Calculated properties

Compound & Symmetry & System & Method & Result \\
\hline
Ru$_3$IrO$_8$ & Cmmm & biaxially strained by +1% in the (010) plane & GFN1-xTB (tight binding) & average volume per atom 10.9 A^3/atom \\
Cd3Zn3C2Te2 & Cmm2 & - & PET-MAD-S 1.6 (machine-learned potential) & average volume per atom 20.0 A^3/atom \\
WMoS$_4$ & - & nanosheet & PBE & conduction band minimum below the vacuum level 4.01 eV \\
PtZn & P63/mmc & - & PBEsol & wavenumber of the lowest-lying optical phonon at the Brillouin zone centre (negative if imaginary) 99.15 cm-1 \\